{"formula": "In2C3Te3", "sg": "P3m1", "case": "temperature: 300", "xc": "r2SCAN+rVV10", "remark": "without scattering by electrons", "κ_L along the highest-κ direction at 300 K (r2SCAN, BTE) [W/(m K)]": 99.39, "r2SCAN-BTE orientationally averaged lattice thermal conductivity at 300 K in the isotopically pure limit [W/(m K)]": 72.68, "r2SCAN-BTE κ_l ∥ a at 300 K [W/(m K)]": 99.39, "lattice thermal cond. κ_latt ∥ b (T = 300 K, r2SCAN, Boltzmann eq.) [W/(m K)]": 99.39, "phonon thermal conductivity along the c axis at 300 K from r2SCAN Boltzmann transport calculations [W/(m K)]": 0.60}
{"formula": "GaVO4", "sg": "P-1", "xc": "r2SCAN+U", "mass per unit volume [g/cm3]": 4.08, "energy above the convex hull of competing phases [meV per atom]": -20}
{"formula": "TlBaPrSc2Se2S4", "sg": "Cc", "xc": "r2SCAN", "ΔH_f [eV/atom]": -1.99}
{"formula": "GaN5", "sg": "Cm", "xc": "an independent-particle absorption spectrum (r2SCAN, shifted to HSE06's gap)", "computed absorption onset relative to the band gap [eV]": 0.27, "birefringence at 589 nm": 0.322, "n at 589 nm": 1.82}
{"formula": "NbO2Br", "sg": "Pnma", "xc": "r2SCAN+rVV10", "bulk elastic modulus [GPa]": 47}
{"formula": "pyrite-type CdSe2", "case": "(100)-oriented surface", "xc": "r2SCAN", "E_vac − E_VBM [eV]": 5.16}
{"formula": "Sr2BiI", "sg": "Fd-3m", "case": "temperature: 900, bands: hse06, carriers: electrons, doping: 19", "xc": "strained cells' levels (r2SCAN, without spin-orbit coupling)", "CBM deformation potential E_def [eV]": 2.8}
{"formula": "half-Heusler ScPdSb", "case": "gap: HSE06, wavelength: 248, period: 100, width: 30, height: 150", "xc": "Meep, on r2SCAN with the gap of HSE06", "wire-grid polarizer extinction ratio at 248 nm [dB]": 30.4, "pass-axis transmittance of the wire grid at 248 nm [%]": 45}
{"formula": "Lu2Th3Sn3B", "sg": "P63/mcm", "xc": "r2SCAN", "mass per unit volume [g/cm3]": 9.79, "energy above the convex hull of competing phases [meV per atom]": 10, "atomization energy per atom [eV/atom]": 5.38, "density of states at the Fermi level [per eV per atom]": 0.67}
{"formula": "Sr15LaBi12Br4", "sg": "Im-3m", "xc": "r2SCAN+rVV10", "bulk elastic modulus [GPa]": 32}
{"formula": "MgTaN2", "sg": "R-3m", "case": "(10-17) surface", "xc": "r2SCAN", "surface formation energy [J m⁻²]": 1.48}
{"formula": "Sr3LaNi4H12", "sg": "Im-3m", "xc": "r2SCAN", "magnetization M [μB/atom]": 0.00}
{"formula": "WSi2", "sg": "P6_3/mmc", "xc": "rev-vdW-DF2", "ΔH_f [eV/atom]": 0.06, "experiment": "WSi2 (I4/mmm): formation enthalpy -94.1 kJ/mol, or -0.325 eV/atom (298 K)"}
{"formula": "LuZn2AuTe4", "sg": "R3m", "xc": "r2SCAN+rVV10", "ΔH_f [eV/atom]": -0.69}
{"formula": "Ga26O3N21", "sg": "Pm", "case": "(001)-oriented surface", "xc": "r2SCAN", "surface formation energy [J m⁻²]": 0.75}
{"formula": "Ag3TaTe4", "sg": "P-43m", "case": "(100)-oriented surface", "xc": "r2SCAN+rVV10", "E_vac − E_VBM [eV]": 4.45}
{"formula": "BiScSe", "sg": "P4/nmm", "xc": "r2SCAN+rVV10", "mass per unit volume [g/cm3]": 7.31, "energy above the convex hull of competing phases [meV per atom]": 112, "atomization energy per atom [eV/atom]": 4.34, "density of states at the Fermi level [per eV per atom]": 0.46}
{"formula": "Tl2SiO3", "sg": "Cmc2_1", "case": "(100)-oriented surface", "xc": "r2SCAN", "E_vac − E_VBM [eV]": 5.33}
{"formula": "PbNb2O6", "sg": "Pbcn", "xc": "HSE06", "computed smallest direct band-gap energy E_g,dir [eV]": 4.19, "computed band gap including spin-orbit coupling [eV]": 3.83}
{"formula": "Li3MgHf12N16", "sg": "Amm2", "xc": "r2SCAN, from the optical spectrum", "intraband plasma energy ħω_p [eV]": 4.75}
{"formula": "AgInTe2", "sg": "I-42d", "case": "temperature: 600, bands: hse06, carriers: electrons, doping: 19", "xc": "strained cells' stresses (r2SCAN+rVV10)", "P-wave modulus (AMSET input) [GPa]": 63}
{"formula": "Ca7Si2Bi2", "sg": "R-3m", "case": "temperature: 900, bands: hse06, carriers: holes, doping: 19", "xc": "phonons at Γ and the response to a field (r2SCAN)", "static dielectric constant ε_s (AMSET input)": 15.2, "effective polar optical phonon energy [meV]": 27}
{"formula": "CdSnSb2", "sg": "I-42d", "xc": "r2SCAN+rVV10", "magnetization M [μB/atom]": 0.00}
{"formula": "La2ThO4Te", "sg": "P4/mmm", "case": "(102)-oriented surface", "xc": "r2SCAN+rVV10", "surface formation energy [J m⁻²]": 0.91}